{"formula": "trigonal Al2 Mg1 O6 Sn1", "sg": "No. 164", "case": "pressure: 4.5 GPa", "xc": "HSE06+D3", "computed smallest direct gap [eV]": 1.678, "median energy of the optical transitions [eV]": 12.91}